monoclinic NiAg₄Sn (No. 12); r2SCAN; mean distance between the nickel site and the 12 closest atoms: 2.877 angstrom
monoclinic Cu₄Ni (No. 12); r2SCAN; mean distance between the nickel site and the 12 closest atoms: 2.507 angstrom
monoclinic NiCu₂ (No. 12); r2SCAN; mean distance between the nickel site and the 12 closest atoms: 2.497 angstrom